DFT results

compound & space group & case & method & remark & min. optical phonon freq. at Γ (imag. as negative) [cm⁻¹] \\
\hline
ZnAgNaS$_2$ & P3m1, trigonal & - & BEEF-vdW & - & 38.99 \\
AgMgP & P4/nmm, tetragonal & - & r²SCAN & - & 52.18 \\
chalcopyrite MgGeAs$_2$ & - & 2 GPa & PBEsol & - & 56.17 \\
CuSiO$_3$ & Pmma, orthorhombic & -1.5% uniaxial strain parallel to [010] & rVV10 & not the ground state & 49.67 \\